Calculated properties

m-zirconium oxide, Al-Ta pair (Al_{Zr}–Ta_{Zr}), charge +1, spin 1/2, about C1 symmetry, nucleus: Zr with 7 O at 2.04 to 2.31 Å, 2.31 Å from the atom with the most spin; r2SCAN on HSE06 geometries (remark: a lower, rearranged state exists; the isotropic part lacks core polarization; in a test radical the isotropic part was over 25% off the all-electron value); axial hyperfine parameter b of ⁹¹Zr (defined by A∥ = a + 2b) 0.62 MHz